DFT results

ZrMnF₆ (R3̄, rhombohedral) (in the MnVF₆ lattice) was studied in DFT (PBEsol), where its computed energy gap equals 2.36 eV.

Within GW (G0W0 from r2SCAN), Ba3Mg2Cu2P4 (P-3m1) is found to have a computed energy gap of 0.53 eV.